r2SCAN predicts that ordered In$_{0.5}$Ga$_{0.5}$N (R$\bar{3}$m, No. 166) (constrained to the ScGaN$_{2}$ lattice) has a conduction-band effective mass of 0.27 m_e. r2SCAN gives Rb$_{3}$TaO$_{8}$ (I$\bar{4}$2m, No. 121) a conduction-band effective mass of 1.35 m_e. r2SCAN+D3(BJ) predicts that 2H-tin disulfide ((0001)-plane biaxial strain: +2%, cell clamped out of plane) has a conduction-band effective mass of 0.45 m_e. TPSS predicts that Sr2ZnN2 (I4/mmm) has a conduction-band effective mass of 0.31 m_e. GLLB-SC predicts that TiSiC$_{2}$ (P3m1, No. 156) (uniaxial strain ∥ [0001]: +1%) (remark: doubtful) has a conduction-band effective mass of 0.36 m_e. r2SCAN gives zinc blende Si$_{0.5}$Ge$_{0.5}$ (F$\bar{4}$3m, No. 216) ((001) biaxial strain, ε = -1%) a conduction-band effective mass of 0.26 m_e. LDA gives Li$_{2}$Zn$_{2}$AsP (P$\bar{4}$m2, No. 115) (1/1 SL) a conduction-band effective mass of 0.29 m_e. PBEsol+D3 gives Zn$_{2}$HgSSe$_{2}$ (I$\bar{4}$m2, No. 119) a conduction-band effective mass of 0.07 m_e. WC gives cubic SrF2 (Fm-3m) (+0.75% biaxial strain in the (110) plane) a conduction-band effective mass of 0.51 m_e. r2SCAN gives 3C-silicon carbide ((001) biaxial strain, ε = +1%) (remark: doubtful: the result may have an error that comes from the set-up or the analysis) a conduction-band effective mass of 0.30 m_e. When unstrained SiC (zincblende, F-43m) is measured, the electron mass is 0.31 m_e. LDA predicts that ordered Hg$_{0.5}$Mg$_{0.5}$S (R3m, No. 160) has a conduction-band effective mass of 0.09 m_e. PBE+D3 gives perovskite cesium cadmium fluoride a conduction-band effective mass of 0.41 m_e. PBE predicts that ordered Ga$_{0.25}$Al$_{0.75}$N (I$\bar{4}$2m, No. 121) ((100) biaxial strain, ε = -1.5%) (remark: doubtful) has a conduction-band effective mass of 0.39 m_e. PBEsol gives AlB$_{2}$N$_{2}$P (I$\bar{4}$m2, No. 119) a conduction-band effective mass of 0.33 m_e. PBE gives stishovite (silica) a conduction-band effective mass of 0.42 m_e. Experimentally, SiO2 (amorphous) has an electron mass of 0.5 m_e (film, tunnelling effective mass, thermally grown thin oxide, Fowler-Nordheim tunnelling). PBE predicts that HfSiC$_{2}$ (P3m1, No. 156) has a conduction-band effective mass of 0.34 m_e.